Simulation summary

compound; symmetry; system; method; molecular NH3 adsorption energy (DFT, r2SCAN) [eV]
CaEu2As4(311) slab; Fdd2, #43; -; r²SCAN; -0.97
Mg3Mn2Te5; Imm2; (100) surface; r²SCAN; -1.32